Calculated properties

GGA-PBEsol predicts that a neutral missing gold atom (next to 4 Au, 6 Mn and 2 Pd) in Mn2PdAu3 (space group Cmmm, No. 65) (36-atom cell) has a density of states within about 0.4 eV of the Fermi level of 0.527 states/eV per atom, a net spin moment of the cell of 0.000 μB and a largest spin moment on one atom of 4.010 μB.